Computed values

## CaIn2P2 (space group R-3m), in the BaIn2P2 lattice
HSE06 results
computed Eg^dir: 0.525 eV

## InNbO4 (space group C2/m)
HSE06 results
computed Eg^dir: 5.377 eV

## Al5C3N (space group P63mc)
GW (G0W0 from HSE06) results
computed Eg^dir: 2.687 eV

## BaMgTe2 (space group R-3m)
r2SCAN0 results
computed Eg^dir: 3.518 eV

## ScGa4AlSb6 (space group P3m1)
AM05 results
computed Eg^dir: 0.346 eV

## ordered Ba0.25Ca0.75Se (space group Cmmm)
HSE06 results
computed Eg^dir: 2.891 eV

## cubic vacancy-ordered double perovskite Rb2TeI6, in the Cs2TeI6 lattice
HSE06 results
computed Eg^dir: 2.336 eV

## ordered AlP0.5As0.5 (space group P-4m2)
HSE06 results
computed Eg^dir: 2.150 eV